First-principles data

compound; symmetry; method; remark; ΔEf [eV/atom]
Na2TaBiS6; R-3; SOGGA; doubtful: it includes the strain energy of another functional's geometry; -0.54
V₂Fe; P3̄m1, No. 164; MS2; doubtful: it includes the strain energy of another functional's geometry; -0.18
Ba₃InO₄F; I4/mcm, No. 140; DFT-PBEsol; -; -2.59
MoPt₃; P6₃/mmc, No. 194; MS-B86bl; -; -0.28